Simulation summary

PET-MAD-S 1.6 (machine-learned potential) predicts that Al2WO6 [P-31m] has an elastic constant C44 of 218.2 GPa, a Poisson's ratio (Hill average) of 0.224, a longitudinal speed of sound in a polycrystal of 8.580 km/s, a transverse speed of sound in a polycrystal of 5.117 km/s and an elastic Debye temperature of 801.6 K.